Simulation summary

Within r2SCAN + SOC, mobile holes (h⁺) in 2H-WSe2 (remark: The undoped crystal's own electrons and holes change the coefficient by 10 μV/K or more up to 10¹⁸ per cm³ at 900 K, and the second set's often at heavier doping and lower temperature too. Those values hang on the gap, and on giving electrons and holes the same relaxation time. r2SCAN usually makes a gap too narrow. HSE06 gives these bands a gap of 1.40 eV) is found to have a thermoelectric power at 600 K and a carrier density of 1e+18 cm⁻³ of 600 μV K⁻¹, a thermoelectric power at 600 K and a carrier density of 1e+19 cm⁻³ of 404 μV K⁻¹, a thermoelectric power at 600 K and a carrier density of 1e+20 cm⁻³ of 224 μV K⁻¹ and a thermoelectric power at 600 K and a carrier density of 1e+21 cm⁻³ of 71 μV K⁻¹.
N-type carriers in monoclinic C8H4O4Sn (C2) was studied in HSE06 + SOC, where its thermoelectric power at 600 K and a carrier density of 1e+18 cm⁻³ equals -707 μV K⁻¹, its thermoelectric power at 600 K and a carrier density of 1e+19 cm⁻³ equals -508 μV K⁻¹, its thermoelectric power at 600 K and a carrier density of 1e+20 cm⁻³ equals -310 μV K⁻¹ and its thermoelectric power at 600 K and a carrier density of 1e+21 cm⁻³ equals -114 μV K⁻¹.
Within r2SCAN + SOC, n-type carriers in triclinic C5H8LiNO4 (P1) (remark: The electrons are so heavy that they may hop rather than move in bands, which the calculation assumes) is found to have a thermoelectric power at 600 K and a carrier density of 1e+18 cm⁻³ of -755 μV K⁻¹, a thermoelectric power at 600 K and a carrier density of 1e+19 cm⁻³ of -556 μV K⁻¹, a thermoelectric power at 600 K and a carrier density of 1e+20 cm⁻³ of -358 μV K⁻¹ and a thermoelectric power at 600 K and a carrier density of 1e+21 cm⁻³ of -160 μV K⁻¹.
Within r2SCAN + SOC, n-type carriers in rhombohedral MgHgSe2 (R3m) (remark: The undoped crystal's own electrons and holes change the coefficient by 10 μV/K or more up to 10¹⁸ per cm³ at 900 K, and the second set's often at heavier doping and lower temperature too. Those values hang on the gap, and on giving electrons and holes the same relaxation time. r2SCAN usually makes a gap too narrow. HSE06 gives these bands a gap of 1.00 eV) is found to have a thermoelectric power at 600 K and a carrier density of 1e+18 cm⁻³ of -278 μV K⁻¹ and a thermoelectric power at 600 K and a carrier density of 1e+19 cm⁻³ of -117 μV K⁻¹.
N-type carriers in monoclinic CaS3O10 (P21/c) was studied in HSE06 + SOC, where its thermoelectric power at 600 K and a carrier density of 1e+18 cm⁻³ equals -562 μV K⁻¹, its thermoelectric power at 600 K and a carrier density of 1e+19 cm⁻³ equals -365 μV K⁻¹, its thermoelectric power at 600 K and a carrier density of 1e+20 cm⁻³ equals -177 μV K⁻¹ and its thermoelectric power at 600 K and a carrier density of 1e+21 cm⁻³ equals -27 μV K⁻¹.
Within r2SCAN + SOC, mobile holes (h⁺) in tetragonal ZnP4 (P41212) (remark: The undoped crystal's own electrons and holes change the coefficient by 10 μV/K or more up to 10¹⁸ per cm³ at 900 K, and the second set's often at heavier doping and lower temperature too. Those values hang on the gap, and on giving electrons and holes the same relaxation time. r2SCAN usually makes a gap too narrow. HSE06 gives these bands a gap of 1.55 eV) is found to have a thermoelectric power at 600 K and a carrier density of 1e+18 cm⁻³ of 756 μV K⁻¹, a thermoelectric power at 600 K and a carrier density of 1e+19 cm⁻³ of 558 μV K⁻¹, a thermoelectric power at 600 K and a carrier density of 1e+20 cm⁻³ of 360 μV K⁻¹ and a thermoelectric power at 600 K and a carrier density of 1e+21 cm⁻³ of 167 μV K⁻¹.
Within HSE06 + SOC, mobile holes (h⁺) in orthorhombic SrV2O6 (Pnma) (remark: The holes are so heavy that they may hop rather than move in bands, which the calculation assumes) is found to have a thermoelectric power at 600 K and a carrier density of 1e+18 cm⁻³ of 849 μV K⁻¹, a thermoelectric power at 600 K and a carrier density of 1e+19 cm⁻³ of 651 μV K⁻¹, a thermoelectric power at 600 K and a carrier density of 1e+20 cm⁻³ of 453 μV K⁻¹ and a thermoelectric power at 600 K and a carrier density of 1e+21 cm⁻³ of 258 μV K⁻¹.
Within r2SCAN + SOC, mobile holes (h⁺) in rhombohedral Sr3Sc4O9 (R3) (remark: The holes are so heavy that they may hop rather than move in bands, which the calculation assumes) is found to have a thermoelectric power at 600 K and a carrier density of 1e+18 cm⁻³ of 850 μV K⁻¹, a thermoelectric power at 600 K and a carrier density of 1e+19 cm⁻³ of 652 μV K⁻¹, a thermoelectric power at 600 K and a carrier density of 1e+20 cm⁻³ of 454 μV K⁻¹ and a thermoelectric power at 600 K and a carrier density of 1e+21 cm⁻³ of 258 μV K⁻¹.
Within HSE06 + SOC, mobile holes (h⁺) in monoclinic Cu2Ga2TeSe3 (C2) is found to have a thermoelectric power at 600 K and a carrier density of 1e+18 cm⁻³ of 585 μV K⁻¹, a thermoelectric power at 600 K and a carrier density of 1e+19 cm⁻³ of 389 μV K⁻¹, a thermoelectric power at 600 K and a carrier density of 1e+20 cm⁻³ of 210 μV K⁻¹ and a thermoelectric power at 600 K and a carrier density of 1e+21 cm⁻³ of 91 μV K⁻¹.
Holes in cubic PbZrO3 (Pm-3m) was studied in r2SCAN + SOC, where its thermoelectric power at 600 K and a carrier density of 1e+18 cm⁻³ equals 824 μV K⁻¹, its thermoelectric power at 600 K and a carrier density of 1e+19 cm⁻³ equals 625 μV K⁻¹, its thermoelectric power at 600 K and a carrier density of 1e+20 cm⁻³ equals 427 μV K⁻¹ and its thermoelectric power at 600 K and a carrier density of 1e+21 cm⁻³ equals 230 μV K⁻¹.
Electrons in NdAlO3 (R-3c) was studied in r2SCAN + SOC, where its thermoelectric power at 600 K and a carrier density of 1e+18 cm⁻³ equals -627 μV K⁻¹, its thermoelectric power at 600 K and a carrier density of 1e+19 cm⁻³ equals -430 μV K⁻¹, its thermoelectric power at 600 K and a carrier density of 1e+20 cm⁻³ equals -236 μV K⁻¹ and its thermoelectric power at 600 K and a carrier density of 1e+21 cm⁻³ equals -75 μV K⁻¹.
N-type carriers in rhombohedral CoSc7Cl12 (R-3) was studied in HSE06 + SOC (remark: The electrons are so heavy that they may hop rather than move in bands, which the calculation assumes), where its thermoelectric power at 600 K and a carrier density of 1e+18 cm⁻³ equals 426 μV K⁻¹, its thermoelectric power at 600 K and a carrier density of 1e+19 cm⁻³ equals 4 μV K⁻¹, its thermoelectric power at 600 K and a carrier density of 1e+20 cm⁻³ equals -378 μV K⁻¹ and its thermoelectric power at 600 K and a carrier density of 1e+21 cm⁻³ equals -191 μV K⁻¹.
Within r2SCAN + SOC, n-type carriers in orthorhombic ScInSe3 (Cmc21) (remark: The undoped crystal's own electrons and holes change the coefficient by 10 μV/K or more up to 10¹⁸ per cm³ at 900 K, and the second set's often at heavier doping and lower temperature too. Those values hang on the gap, and on giving electrons and holes the same relaxation time. r2SCAN usually makes a gap too narrow. HSE06 gives these bands a gap of 1.29 eV) is found to have a thermoelectric power at 600 K and a carrier density of 1e+18 cm⁻³ of -613 μV K⁻¹, a thermoelectric power at 600 K and a carrier density of 1e+19 cm⁻³ of -416 μV K⁻¹, a thermoelectric power at 600 K and a carrier density of 1e+20 cm⁻³ of -218 μV K⁻¹ and a thermoelectric power at 600 K and a carrier density of 1e+21 cm⁻³ of -52 μV K⁻¹.
Within r2SCAN + SOC, holes in chalcopyrite AgInS2 (I-42d) (remark: The undoped crystal's own electrons and holes change the coefficient by 10 μV/K or more up to 10¹⁸ per cm³ at 900 K, and the second set's often at heavier doping and lower temperature too. Those values hang on the gap, and on giving electrons and holes the same relaxation time. r2SCAN usually makes a gap too narrow. HSE06 gives these bands a gap of 1.48 eV) is found to have a thermoelectric power at 600 K and a carrier density of 1e+18 cm⁻³ of 652 μV K⁻¹, a thermoelectric power at 600 K and a carrier density of 1e+19 cm⁻³ of 456 μV K⁻¹, a thermoelectric power at 600 K and a carrier density of 1e+20 cm⁻³ of 272 μV K⁻¹ and a thermoelectric power at 600 K and a carrier density of 1e+21 cm⁻³ of 128 μV K⁻¹.
Within HSE06, mobile holes (h⁺) in rhombohedral ErAl3(BO3)4 (R32) (remark: The holes are so heavy that they may hop rather than move in bands, which the calculation assumes) is found to have a thermoelectric power at 600 K and a carrier density of 1e+18 cm⁻³ of 932 μV K⁻¹, a thermoelectric power at 600 K and a carrier density of 1e+19 cm⁻³ of 734 μV K⁻¹, a thermoelectric power at 600 K and a carrier density of 1e+20 cm⁻³ of 536 μV K⁻¹ and a thermoelectric power at 600 K and a carrier density of 1e+21 cm⁻³ of 341 μV K⁻¹.
N-type carriers in orthorhombic YCuSnSeS2 (Cmcm) was studied in HSE06 + SOC, where its thermoelectric power at 600 K and a carrier density of 1e+18 cm⁻³ equals -632 μV K⁻¹, its thermoelectric power at 600 K and a carrier density of 1e+19 cm⁻³ equals -434 μV K⁻¹, its thermoelectric power at 600 K and a carrier density of 1e+20 cm⁻³ equals -239 μV K⁻¹ and its thermoelectric power at 600 K and a carrier density of 1e+21 cm⁻³ equals -72 μV K⁻¹.
Mobile holes (h⁺) in triclinic CsSb2S4 (P-1) was studied in r2SCAN + SOC, where its thermoelectric power at 600 K and a carrier density of 1e+18 cm⁻³ equals 636 μV K⁻¹, its thermoelectric power at 600 K and a carrier density of 1e+19 cm⁻³ equals 438 μV K⁻¹, its thermoelectric power at 600 K and a carrier density of 1e+20 cm⁻³ equals 245 μV K⁻¹ and its thermoelectric power at 600 K and a carrier density of 1e+21 cm⁻³ equals 82 μV K⁻¹.
N-type carriers in rhombohedral Al4B6O15 (R3) was studied in HSE06 + SOC, where its thermoelectric power at 600 K and a carrier density of 1e+18 cm⁻³ equals -518 μV K⁻¹, its thermoelectric power at 600 K and a carrier density of 1e+19 cm⁻³ equals -322 μV K⁻¹ and its thermoelectric power at 600 K and a carrier density of 1e+20 cm⁻³ equals -142 μV K⁻¹.
Within HSE06 + SOC, electrons in BaLaAgSeS2 (Cmcm) is found to have a thermoelectric power at 600 K and a carrier density of 1e+18 cm⁻³ of -563 μV K⁻¹, a thermoelectric power at 600 K and a carrier density of 1e+19 cm⁻³ of -366 μV K⁻¹, a thermoelectric power at 600 K and a carrier density of 1e+20 cm⁻³ of -179 μV K⁻¹ and a thermoelectric power at 600 K and a carrier density of 1e+21 cm⁻³ of -53 μV K⁻¹.
Within r2SCAN + SOC, mobile holes (h⁺) in tarbuttite (Zn2(PO4)(OH)) is found to have a thermoelectric power at 600 K and a carrier density of 1e+18 cm⁻³ of 787 μV K⁻¹, a thermoelectric power at 600 K and a carrier density of 1e+19 cm⁻³ of 588 μV K⁻¹, a thermoelectric power at 600 K and a carrier density of 1e+20 cm⁻³ of 390 μV K⁻¹ and a thermoelectric power at 600 K and a carrier density of 1e+21 cm⁻³ of 192 μV K⁻¹.
Electrons in O1-NiO2 (P-3m1) was studied in r2SCAN+U + SOC (remark: The undoped crystal's own electrons and holes change the coefficient by 10 μV/K or more up to 10¹⁸ per cm³ at 900 K, and the second set's often at heavier doping and lower temperature too. Those values hang on the gap, and on giving electrons and holes the same relaxation time. HSE06 gives these bands a gap of 2.48 eV), where its thermoelectric power at 600 K and a carrier density of 1e+18 cm⁻³ equals -732 μV K⁻¹, its thermoelectric power at 600 K and a carrier density of 1e+19 cm⁻³ equals -534 μV K⁻¹, its thermoelectric power at 600 K and a carrier density of 1e+20 cm⁻³ equals -337 μV K⁻¹ and its thermoelectric power at 600 K and a carrier density of 1e+21 cm⁻³ equals -159 μV K⁻¹.
Electrons in CdZn4Te5 (P3m1) was studied in r2SCAN + SOC, where its thermoelectric power at 600 K and a carrier density of 1e+18 cm⁻³ equals -326 μV K⁻¹, its thermoelectric power at 600 K and a carrier density of 1e+19 cm⁻³ equals -159 μV K⁻¹ and its thermoelectric power at 600 K and a carrier density of 1e+20 cm⁻³ equals -78 μV K⁻¹.
Within r2SCAN + SOC, electrons in Mg3WN4 (Pmn21) is found to have a thermoelectric power at 600 K and a carrier density of 1e+18 cm⁻³ of -815 μV K⁻¹, a thermoelectric power at 600 K and a carrier density of 1e+19 cm⁻³ of -616 μV K⁻¹, a thermoelectric power at 600 K and a carrier density of 1e+20 cm⁻³ of -419 μV K⁻¹ and a thermoelectric power at 600 K and a carrier density of 1e+21 cm⁻³ of -224 μV K⁻¹.
Mobile holes (h⁺) in orthorhombic CsAlBr4 (Pnma) was studied in r2SCAN + SOC, where its thermoelectric power at 600 K and a carrier density of 1e+18 cm⁻³ equals 740 μV K⁻¹, its thermoelectric power at 600 K and a carrier density of 1e+19 cm⁻³ equals 542 μV K⁻¹, its thermoelectric power at 600 K and a carrier density of 1e+20 cm⁻³ equals 344 μV K⁻¹ and its thermoelectric power at 600 K and a carrier density of 1e+21 cm⁻³ equals 153 μV K⁻¹.
Mobile holes (h⁺) in cubic Ca6ZrO8 (Fm-3m) was studied in HSE06 + SOC, where its thermoelectric power at 600 K and a carrier density of 1e+18 cm⁻³ equals 845 μV K⁻¹, its thermoelectric power at 600 K and a carrier density of 1e+19 cm⁻³ equals 646 μV K⁻¹, its thermoelectric power at 600 K and a carrier density of 1e+20 cm⁻³ equals 448 μV K⁻¹ and its thermoelectric power at 600 K and a carrier density of 1e+21 cm⁻³ equals 252 μV K⁻¹.
Within HSE06 + SOC, mobile holes (h⁺) in tetragonal BeSnP2 (I-42d) is found to have a thermoelectric power at 600 K and a carrier density of 1e+18 cm⁻³ of 579 μV K⁻¹, a thermoelectric power at 600 K and a carrier density of 1e+19 cm⁻³ of 383 μV K⁻¹, a thermoelectric power at 600 K and a carrier density of 1e+20 cm⁻³ of 205 μV K⁻¹ and a thermoelectric power at 600 K and a carrier density of 1e+21 cm⁻³ of 76 μV K⁻¹.
Mobile holes (h⁺) in monoclinic TeSe2 (C2) was studied in r2SCAN + SOC (remark: The undoped crystal's own electrons and holes change the coefficient by 10 μV/K or more up to 10¹⁹ per cm³ at 900 K, and the second set's often at heavier doping and lower temperature too. Those values hang on the gap, and on giving electrons and holes the same relaxation time. r2SCAN usually makes a gap too narrow. HSE06 gives these bands a gap of 1.05 eV), where its thermoelectric power at 600 K and a carrier density of 1e+18 cm⁻³ equals 641 μV K⁻¹, its thermoelectric power at 600 K and a carrier density of 1e+19 cm⁻³ equals 451 μV K⁻¹, its thermoelectric power at 600 K and a carrier density of 1e+20 cm⁻³ equals 262 μV K⁻¹ and its thermoelectric power at 600 K and a carrier density of 1e+21 cm⁻³ equals 96 μV K⁻¹.
Within HSE06 + SOC, n-type carriers in monoclinic Ca5Si2N6 (C2/m) is found to have a thermoelectric power at 600 K and a carrier density of 1e+18 cm⁻³ of -649 μV K⁻¹, a thermoelectric power at 600 K and a carrier density of 1e+19 cm⁻³ of -451 μV K⁻¹, a thermoelectric power at 600 K and a carrier density of 1e+20 cm⁻³ of -256 μV K⁻¹ and a thermoelectric power at 600 K and a carrier density of 1e+21 cm⁻³ of -91 μV K⁻¹.
Within HSE06 + SOC, holes in Sr2Mg(BO3)2 (C2/m) is found to have a thermoelectric power at 600 K and a carrier density of 1e+18 cm⁻³ of 730 μV K⁻¹, a thermoelectric power at 600 K and a carrier density of 1e+19 cm⁻³ of 532 μV K⁻¹, a thermoelectric power at 600 K and a carrier density of 1e+20 cm⁻³ of 335 μV K⁻¹ and a thermoelectric power at 600 K and a carrier density of 1e+21 cm⁻³ of 149 μV K⁻¹.
Within r2SCAN + SOC, n-type carriers in orthorhombic Ba2InSbS5 (Cmc21) is found to have a thermoelectric power at 600 K and a carrier density of 1e+18 cm⁻³ of -637 μV K⁻¹, a thermoelectric power at 600 K and a carrier density of 1e+19 cm⁻³ of -439 μV K⁻¹, a thermoelectric power at 600 K and a carrier density of 1e+20 cm⁻³ of -245 μV K⁻¹ and a thermoelectric power at 600 K and a carrier density of 1e+21 cm⁻³ of -71 μV K⁻¹.
Within r2SCAN + SOC, mobile holes (h⁺) in double perovskite Ba2ScTaO6 is found to have a thermoelectric power at 600 K and a carrier density of 1e+18 cm⁻³ of 820 μV K⁻¹, a thermoelectric power at 600 K and a carrier density of 1e+19 cm⁻³ of 622 μV K⁻¹, a thermoelectric power at 600 K and a carrier density of 1e+20 cm⁻³ of 424 μV K⁻¹ and a thermoelectric power at 600 K and a carrier density of 1e+21 cm⁻³ of 228 μV K⁻¹.
N-type carriers in monoclinic HgGeSe (C2/m) was studied in r2SCAN + SOC (remark: The undoped crystal's own electrons and holes change the coefficient by 10 μV/K or more up to 10²¹ per cm³ at 300 K, up to 10²¹ at 600 K and up to 10²¹ at 900 K, and the second set's often at heavier doping and lower temperature too. Those values hang on the overlap, and on giving electrons and holes the same relaxation time. r2SCAN can close a real gap. HSE06 gives these bands no gap), where its thermoelectric power at 600 K and a carrier density of 1e+18 cm⁻³ equals -31 μV K⁻¹, its thermoelectric power at 600 K and a carrier density of 1e+19 cm⁻³ equals -32 μV K⁻¹, its thermoelectric power at 600 K and a carrier density of 1e+20 cm⁻³ equals -35 μV K⁻¹ and its thermoelectric power at 600 K and a carrier density of 1e+21 cm⁻³ equals -38 μV K⁻¹.